Calculated properties

With r2SCAN ΔSCF on r2SCAN+rVV10 geometries, we obtain for a C atom (bonded to 3 H and C; 1.9 Å above the adsorbate-free surface's top heavy atom; one of 2 alike) of intact adsorbed AlEt3 on bare (-111) surface of monoclinic ZrO₂ (coverage 0.75 per nm²) (remark: its lab check passed, but had no case like this) a binding energy E_b of the carbon 1s level with respect to the vacuum level of the surface without adsorbates (calibrated to one measured line) of 289.61 eV.

Calculations on a C atom (in C4H10Al; bonded to 3 H and C; 2.2 Å above the adsorbate-free surface's top heavy atom) of reacted AlEt3 (split into C4H10Al (on Ga and O) and C2H5 (on Ga)) on beta-Ga₂O₃ (010) (clean surface) (coverage 0.73 per nm²) with PBEsol ΔSCF on r2SCAN+rVV10 geometries (remark: its lab check passed, but had no case like this; the surface is metastable, as it has a lower form; other products may be lower) yield a binding energy E_b of the carbon 1s level with respect to the vacuum level of the surface without adsorbates (calibrated to one measured line) of 290.71 eV.

Calculations on a C atom (in CH3Si; bonded to 3 H and Si) of reacted SiMeCl3 (split into CH3Si (on Mo) and 3 × Cl (on Mo)) on bare Mo(110) (coverage 0.89 per nm²) with r2SCAN ΔSCF on r2SCAN+rVV10 geometries (remark: its lab check passed, but had no case like this; other products may be lower) yield a C 1s binding energy (referenced to the Fermi level, calibrated to one measured line) of 284.05 eV.

Calculations on a C atom (in C5HF6O2; bonded to 3 F and C; C-F 1.32 to 1.41 Å, C-C 1.56 Å) of reacted hexafluoroacetylacetone (enol) (split into C5HF6O2 (on Hf and O) and H (on O)) on bare monoclinic HfO2(001) (coverage 0.95 per nm²) with HSE06 ΔSCF on r2SCAN+rVV10 geometries (remark: its lab check passed, but had no case like this; the surface is metastable, as it has a lower form; other products may be lower; less sure, as electrons probably drifted into a level that the hole pulls down) yield a binding energy E_b of the carbon 1s level with respect to the vacuum level of the surface without adsorbates (calibrated to one measured line) of 297.53 eV.

With r2SCAN ΔSCF on r2SCAN+rVV10 geometries, we obtain for a C atom (in C9H17N2Zr; bonded to 3 H and N; one of 4 alike) of the adsorbed product of the step O-H* + ZrCp(NMe2)3 → O-Zr(C5H5)(NMe2)2* + HNMe2 on non-crystalline Ta₂O₅ carrying 4.7 OH per nm² of surface (coverage 0.79 per nm²) (remark: its lab check passed, but had no case like this; one small patch, and a learned potential made the glass; the surface is metastable, as it has a lower form; the product may have lower forms) a binding energy E_b of the carbon 1s level with respect to the vacuum level of the surface without adsorbates (calibrated to one measured line) of 290.61 eV.

With r2SCAN ΔSCF on r2SCAN+rVV10 geometries, we obtain for a C atom (bonded to 2 H and 2 C; one of 2 alike) of intact adsorbed butanal on bare Co(0001) (coverage 1.19 per nm²) (remark: its lab check passed, but had no case like this; the hole is probably overscreened in this small cell; a charge-transfer final state, so the main line may lie higher) a C 1s binding energy (referenced to the Fermi level, calibrated to one measured line) of 284.89 eV.

With r2SCAN ΔSCF on r2SCAN+rVV10 geometries, we obtain for a C atom (bonded to 2 H, N and C; one of 2 alike) of intact adsorbed HNEt2 on (0001) face of ruthenium with 25% of its hcp hollows filled by oxygen in a 2×2 superstructure (coverage 0.99 per nm²) (remark: its lab check passed, but had no case like this) a C 1s binding energy (referenced to the Fermi level, calibrated to one measured line) of 285.42 eV.

Calculations on a C atom (in C2H6In; bonded to 3 H and In; one of 2 alike) of the adsorbed product of the step InMe3 → InMe2* + Me* on bare Pt(111) surface (coverage 0.94 per nm²) with RPBE ΔSCF on r2SCAN+rVV10 geometries (remark: its lab check passed, but had no case like this; the program warned about the relaxation's electronic state; the product may have lower forms) yield a C 1s binding energy (referenced to the Fermi level, calibrated to one measured line) of 282.60 eV.

Calculations on a C atom (bonded to O and 2 C, and to C of the surface; one of 2 alike) of intact adsorbed acetylacetone (enol) on bare diamond(100), with symmetric dimers (2×1) (coverage 0.99 per nm²) with HSE06 ΔSCF on r2SCAN+rVV10 geometries (remark: at best metastable, as a reacted form is lower) yield a binding energy E_b of the carbon 1s level with respect to the vacuum level of the surface without adsorbates (calibrated to one measured line) of 291.90 eV and a C 1s core-level shift with respect to the substrate line of 0.90 eV.

Calculations on a C atom (bonded to H, 2 C and Sc; C-C 1.42 to 1.43 Å, C-Sc 2.44 Å) of intact adsorbed Sc(MeCp)3 on α-cristobalite SiO2(101) with 4.9 single silanols per nm² (coverage 0.61 per nm²) with HSE06 ΔSCF on r2SCAN+rVV10 geometries (remark: its lab check passed, but had no case like this; partly dissociated, with a bond stretched by over 18%) yield a binding energy E_b of the carbon 1s level with respect to the vacuum level of the surface without adsorbates (calibrated to one measured line) of 288.35 eV.

Calculations on a C atom (bonded to H, 2 C and Zr; one of 5 alike) of intact adsorbed ZrCp(NMe2)3 on non-crystalline Al₂O₃ carrying 7.2 OH per nm² of surface (coverage 0.45 per nm²) with PBEsol ΔSCF on r2SCAN+rVV10 geometries (remark: its lab check passed, but had no case like this; one small patch, and a learned potential made the glass; the surface is metastable, as it has a lower form; at best metastable, as a reacted form is lower; a bond of the surface opens) yield a binding energy E_b of the carbon 1s level with respect to the vacuum level of the surface without adsorbates (calibrated to one measured line) of 290.29 eV.

Calculations on a C atom (bonded to 3 H and C) of intact adsorbed EtSH on GaN(10-10) (clean surface) (coverage 1.01 per nm²) with PBEsol ΔSCF on r2SCAN+rVV10 geometries (remark: its lab check passed, but had no case like this; at best metastable, as a reacted form is lower) yield a binding energy E_b of the carbon 1s level with respect to the vacuum level of the surface without adsorbates (calibrated to one measured line) of 290.47 eV.

With PBEsol ΔSCF on r2SCAN+rVV10 geometries, we obtain for a C atom (bonded to 2 H and 2 C; one of 2 alike) of intact adsorbed Ru(EtCp)2 on bare Cu2O(111) (coverage 0.81 per nm²) (remark: its lab check passed, but had no case like this; another termination may be more stable; the surface is metastable, as it has a lower form) a binding energy E_b of the carbon 1s level with respect to the vacuum level of the surface without adsorbates (calibrated to one measured line) of 290.21 eV.

Calculations on a C atom (in C4H10AlO; bonded to 3 H and Al) of the adsorbed product of the step O-H* + AlMe2(OiPr) → O-AlMe(OiPr)* + CH4 on hydroxylated wurtzite ZnO(10-10) with 3.0 terminal OH, 3.0 bridging OH and 3.0 H₂O per nm² (coverage 0.75 per nm²) with HSE06 ΔSCF on r2SCAN+rVV10 geometries (remark: its lab check passed, but had no case like this; the product may have lower forms) yield a binding energy E_b of the carbon 1s level with respect to the vacuum level of the surface without adsorbates (calibrated to one measured line) of 288.38 eV.

With r2SCAN ΔSCF on r2SCAN+rVV10 geometries, we obtain for a C atom (bonded to 3 H and N; one of 8 alike) of intact adsorbed Ge(NMe2)4 on bare Cu(111) (coverage 1.14 per nm²) (remark: its lab check passed, but had no case like this; the hole is probably overscreened in this small cell) a C 1s binding energy (referenced to the Fermi level, calibrated to one measured line) of 285.82 eV.

With RPBE ΔSCF on r2SCAN+rVV10 geometries, we obtain for a C atom (bonded to 2 H and 2 C; one of 2 alike) of intact adsorbed Ru(EtCp)2 on bare Pd(111) surface (coverage 0.95 per nm²) (remark: its lab check passed, but had no case like this; partly dissociated, with a bond stretched by over 18%) a C 1s binding energy (referenced to the Fermi level, calibrated to one measured line) of 284.55 eV.

With HSE06 ΔSCF on r2SCAN+rVV10 geometries, we obtain for a C atom (in a molecule with no bond to the surface; bonded to H and 2 C; one of 5 alike) of intact adsorbed benzaldehyde on Si(100)-(2×1), with one OH and one H on each dimer, and every OH on the same side of the row (coverage 0.85 per nm²) (remark: its lab check passed, but had no case like this; the surface is metastable, as it has a lower form; at best metastable, as a reacted form is lower; less sure, as electrons probably drifted into a level that the hole pulls down) a binding energy E_b of the carbon 1s level with respect to the vacuum level of the surface without adsorbates (calibrated to one measured line) of 290.05 eV.

Calculations on a C atom (bonded to H and 2 C, and to Ru of the surface; one of 3 alike) of intact adsorbed Pt(MeCp)Me3 on RuAl(110) (clean surface) (coverage 1.00 per nm²) with PBEsol ΔSCF on r2SCAN+rVV10 geometries (remark: its lab check passed, but had no case like this; partly dissociated, with a bond stretched by over 18%; at best metastable, as a reacted form is lower) yield a C 1s binding energy (referenced to the Fermi level, calibrated to one measured line) of 283.98 eV.

Calculations on a C atom (in C6H14NSi; bonded to 2 H and C, and to Si of the surface; C-C 1.54 Å, C-surface Si 1.89 Å) of reacted SiH3(NiPr2) (split into C6H14NSi (on N and Si), H (on Si) and 2 × H (on N)) on beta-Si₃N₄ (0001) (clean surface) (coverage 0.67 per nm²) with HSE06 ΔSCF on r2SCAN+rVV10 geometries (remark: its lab check passed, but had no case like this; the surface is metastable, as it has a lower form; other products may be lower) yield a binding energy E_b of the carbon 1s level with respect to the vacuum level of the surface without adsorbates (calibrated to one measured line) of 289.33 eV.

With HSE06 ΔSCF on r2SCAN+rVV10 geometries, we obtain for a C atom (bonded to H, 2 C and Ru; C-C 1.42 to 1.44 Å, C-Ru 2.20 Å; one of 4 alike) of intact adsorbed Ru(EtCp)2 on clean Ge(100)-p(2×2) surface with asymmetric dimers (coverage 0.78 per nm²) (remark: its lab check passed, but had no case like this; partly dissociated, with a bond stretched by over 18%) a binding energy E_b of the carbon 1s level with respect to the vacuum level of the surface without adsorbates (calibrated to one measured line) of 289.98 eV.

Calculations on a C atom (bonded to 3 H and C) of intact adsorbed Si(nPr)(OMe)3 on TiN(100) (clean surface) (coverage 0.56 per nm²) with r2SCAN ΔSCF on r2SCAN+rVV10 geometries (remark: its lab check passed, but had no case like this; the hole is probably overscreened in this small cell) yield a C 1s binding energy (referenced to the Fermi level, calibrated to one measured line) of 286.28 eV.

With PBEsol ΔSCF on r2SCAN+rVV10 geometries, we obtain for a C atom (in C7H20NSi, which has no bond to the surface; bonded to 3 H and C; 2.3 Å above the adsorbate-free surface's top heavy atom) of reacted SiMe3(NEt2) (turned into C7H20NSi (with H from the slab, with no bond to the surface)) on hydroxylated anatase TiO₂(001) slab with 4.7 terminally bound OH per nm² of surface (coverage 0.78 per nm²) (remark: its lab check passed, but had no case like this; the real surface's full reconstruction is left out; other products may be lower) a binding energy E_b of the carbon 1s level with respect to the vacuum level of the surface without adsorbates (calibrated to one measured line) of 290.71 eV.

With HSE06 ΔSCF on r2SCAN+rVV10 geometries, we obtain for a C atom (in C8H13Pt; bonded to H and 2 C; C-C 1.37 to 1.42 Å) of reacted Pt(MeCp)Me3 (split into C8H13Pt (on Ge and Si) and CH3 (on Si)) on clean, dimerized Si₀.₅Ge₀.₅(100) with p(2x2) dimer buckling (coverage 0.82 per nm²) (remark: its lab check passed, but had no case like this; one random arrangement of the alloy; other products may be lower; less sure, as electrons probably drifted into a level that the hole pulls down) a binding energy E_b of the carbon 1s level with respect to the vacuum level of the surface without adsorbates (calibrated to one measured line) of 289.43 eV.

Calculations on a C atom (bonded to 3 H and Al, and to Al of the surface; one of 2 alike) of intact adsorbed AlMe3 on AlN(0001) with a 3:4 ratio of adsorbed F to top-layer Al (coverage 1.00 per nm²) with PBEsol ΔSCF on r2SCAN+rVV10 geometries (remark: its lab check passed, but had no case like this; the slab has an unscreened polarization field; the slab's own field lowers the top's lines by roughly 0.55 eV against the substrate's; a bond of the surface opens) yield a binding energy E_b of the carbon 1s level with respect to the vacuum level of the surface without adsorbates (calibrated to one measured line) of 290.15 eV.